Simulation summary

| formula | case | theory | remark | infrared intensity (per cell, field normal to the surface) [km/mol] |
|---|---|---|---|---|
| alpha-cristobalite SiO2 (101) surface carrying 4.9 × 10¹⁴ single silanols/cm² | band of the O-H stretch of OH bonded to Hf and Ta (one mode per cell) at the reacting site after the step Ta-O-H* + HfCl4 → Ta-O-HfCl3* + HCl (earlier: TaCl5 binds at O-H and loses Cl as HCl, then H2O replaces the grafted group's Cl with OH, releasing HCl (four times)), 1.6 nm² surface cell | r²SCAN+rVV10 | not checked against measurements; the product may have lower forms | 11 |